{"compound": "Li2CdSn", "space_group": "Fm-3m", "method": "RPBE", "remark": "the lattice has imaginary phonons at 295 K in one or more functionals", "lattice parameter a [Å]": 6.834}
{"compound": "polar orthorhombic (Pca21) ZrO2 with Sc on 6.25% of the cation sites and Ta on 6.25% of the cation sites", "system": "stress-free, one quasi-random Zr28Sc2Ta2O64 cell", "method": "DFT (PBEsol)", "remark": "not checked against measurements", "lattice parameter a [Å]": 5.245, "b-axis length [Å]": 5.035, "unit-cell parameter c [Å]": 5.058}
{"compound": "wurtzite-type AlN with scandium substituted on 16.7% of the cation sites", "system": "zero pressure, one Al40Sc8N48 SQS", "method": "DFT (LDA)", "lattice parameter a [Å]": 3.163, "unit-cell parameter c [Å]": 4.953}
{"compound": "layered hexagonal (held flat) Al0.75Sc0.25N with Ga on 16.7% of the cation sites", "system": "clamped to the wurtzite phase's (0001) plane at +3% biaxial strain, one quasi-random Al28Sc12Ga8N48 cell", "method": "DFT (r2SCAN)", "remark": "not checked against measurements", "lattice parameter a [Å]": 3.328, "unit-cell parameter c [Å]": 4.426}